diamond cubic Si (Fd-3m), Bi on Si's site next to Te on Si's site, charge 0, spin 1/2, about C3v symmetry, nucleus: Si with 4 Si at 2.35 to 2.36 Å, 5.72 Å from the atom with the most spin, mean of 6 alike; PBEsol on HSE06 geometries (remark: probably depends on the cell's size; the isotropic part lacks core polarization); ²⁹Si isotropic hyperfine coupling constant -21.3 MHz; b(²⁹Si) (A∥ = a + 2b) -0.25 MHz
4H-SiC (P63mc), Ti on Si's site next to interstitial O, 4H polytype, charge +1, spin 1/2, on the quasi-cubic site of Si, about Cs symmetry, nucleus: Si with 4 C at 1.87 to 1.91 Å, 4.75 Å from the atom with the most spin; PBEsol on HSE06 geometries (remark: the isotropic part lacks core polarization); ²⁹Si isotropic hyperfine coupling constant -16.3 MHz; b(²⁹Si) (A∥ = a + 2b) -3.74 MHz